Calculated properties

1. a-InGaZnO4 cooled at a rate of 270 × 10¹² K/s, Ga atom (bonded to 4 O at 1.82 to 1.90 Å), melt-quench model no. 3, without defects: r²SCAN with semicore states (remark: such values missed their lab check; a learned potential made the glass; the sign means little, as η is near 1) ⁷¹Ga quadrupole coupling C_Q (eQV_zz/h) 12.8 MHz